Hf$_{2}$TeSe in P$\bar{6}$m2 / SevenNet-l3i5 (machine-learned potential) / bulk modulus 116 GPa
CsGeO$_{6}$I in P312 / MACE-MPA-0 (machine-learned potential) / elastic constant C44 4.86 GPa / Poisson's ratio (Hill average) 0.301 / longitudinal speed of sound in a polycrystal 3.681 km/s / transverse speed of sound in a polycrystal 1.964 km/s / elastic Debye temperature 249.6 K
Sr4ZnO5 in I4/m / DFT (PBEsol) / electron effective mass 0.35 electron masses
CaB2F8 in P-3m1 / HSE06 hybrid DFT / theoretical band gap 10.44 eV